Calculated properties

[DFT-HSE06] carbon interstitial near the heterointerface of an amorphous HfO2 film on amorphous InGaZn4O7, 4.3 Å into the amorphous HfO2 from interface 1, bonded to 3 O at charge +4, bonded to 1 Hf + 2 O at charge +2 (remark: one site in one model; includes a wider rearrangement of the stack; not converged with the cell's size; this method missed its lab check): disproportionation energy U_eff for 2 D^q → D^(q+1) + D^(q−1), q = +3 = -1.73 eV
[DFT-r2SCAN] Ga vacancy near the SiO2/GaN(1-100) interface, 3.4 Å from the interface 2 plane, in GaN, coordinated to 4 N (remark: one site in one model; the same calculation in HSE06 missed its lab check): disproportionation energy U_eff for 2 D^q → D^(q+1) + D^(q−1), q = -1 = 0.40 eV, disproportionation energy U_eff for 2 D^q → D^(q+1) + D^(q−1), q = -2 = 0.56 eV
[HISS] Si vacancy near the SiO2/SiC (4H) interface on the polar faces, structure model 4, SiO2 on carbon-face (000-1) 4H-SiC, site in the SiC 1.3 Å away from interface 2, with 4 nearest-neighbour C (remark: one site in one model; the defect moves or rebonds away from this site; includes a wider rearrangement of the stack; its rebonding leaves an atom further out short of a bond; not converged with the cell's size; the same calculation in HSE06 missed its lab check): disproportionation energy U_eff for 2 D^q → D^(q+1) + D^(q−1), q = +1 = 1.66 eV, disproportionation energy U_eff for 2 D^q → D^(q+1) + D^(q−1), q = 0 = -0.28 eV
[HISS] O vacancy close to the GaAs(110)/HfO2 interface, depth 2.0 Å into a-HfO2 above interface 1, the upper GaAs(110) face, bonded to 3 Hf (remark: one site in one model; a lower structure may be missing; the same calculation in HSE06 missed its lab check): disproportionation energy U_eff for 2 D^q → D^(q+1) + D^(q−1), q = +1 = 0.31 eV
[DFT-r2SCAN] Ge substituting for Hf near the a-HfO2/a-SiO2 interface, 0.1 Å from interface 2 in a-HfO2, coordinated by 7 O (remark: one site in one model; not converged with the cell's size; the same calculation in HSE06 missed its lab check): disproportionation energy U_eff for 2 D^q → D^(q+1) + D^(q−1), q = 0 = 3.45 eV
[DFT-HSE06] interstitial H atom near the interface of a SiO2 layer on Si(111), Δz = 9.0 Å into Si from interface 2, 2 Si bonded in the +1 state, 1 Si in the -1 state (remark: one site in one model; this method missed its lab check): disproportionation energy U_eff for 2 D^q → D^(q+1) + D^(q−1), q = 0 = -0.24 eV
[TASK] Al vacancy near the interface of SiO2 on the polar faces of Al0.25Ga0.75N, site 5.9 Å inside Al0.25Ga0.75N from interface 1, where the metal face (0001) of Al0.25Ga0.75N meets SiO2, with 4 N nearest neighbours (remark: one site in one model; not converged with the cell's size; an unsure charge correction; a broken-symmetry spin state; the same calculation in HSE06 missed its lab check): disproportionation energy U_eff for 2 D^q → D^(q+1) + D^(q−1), q = -1 = 0.53 eV
[HSE06 (relaxed in HSE06)] interstitial O in amorphous In-Ga-Zn oxide (In:Ga:Zn = 2:1:2), at a site where it rests at charge 0 as a peroxide ion, with O bonded to Zn at 2.10 Å, In at 2.20 Å, In at 2.23 Å, and O bonded to In at 2.30 Å, In at 2.41 Å, In at 2.44 Å (remark: a learned potential made the glass; not checked against measurements, and a related check on crystals missed; one site in one model): effective correlation energy U = -0.72 eV
[DFT-HSE06] interstitial H near the interface of Hf0.5Zr0.5O2/SiO2 on Si(001), 0.6 Å into the amorphous SiO2 from interface 2, the first interface of SiO2 with Hf0.5Zr0.5O2, bonded to 1 O at charge +1, bonded to 1 Hf at charge -1 (remark: one site in one model; the H stays a proton, with its electrons on the stack's own atoms; its depth differs with its charge; this method missed its lab check): disproportionation energy U_eff for 2 D^q → D^(q+1) + D^(q−1), q = 0 = -1.69 eV
[DFT-r2SCAN] P vacancy near the interface of coherently strained In0.5Ga0.5P on GaAs(001), distance into In0.5Ga0.5P from interface 1: 6.3 Å, first coordination shell of 2 Ga and 2 In (remark: one site in one model; includes a wider rearrangement of the stack; the same calculation in HSE06 missed its lab check): disproportionation energy U_eff for 2 D^q → D^(q+1) + D^(q−1), q = -2 = 0.04 eV
[HISS] In-for-P substitution near the interface of pseudomorphic In0.5Ga0.5As on InP(001), 5.2 Å from the interface 1 plane, in InP, coordinated to 4 In (remark: one site in one model; the same calculation in HSE06 missed its lab check): disproportionation energy U_eff for 2 D^q → D^(q+1) + D^(q−1), q = 0 = 0.35 eV, disproportionation energy U_eff for 2 D^q → D^(q+1) + D^(q−1), q = -1 = 0.42 eV
[HISS] O interstitial near the amorphous Al2O3/bixbyite In2O3(001) interface, depth 2.7 Å in a-Al2O3 from interface 2, q = +2: 1 Al, 1 In and 1 O neighbours, q = -2: 2 Al and 2 In neighbours (remark: one site in one model; the defect moves or rebonds away from this site; not converged with the cell's size; its depth differs with its charge; the same calculation in HSE06 missed its lab check): disproportionation energy U_eff for 2 D^q → D^(q+1) + D^(q−1), q = 0 = 1.78 eV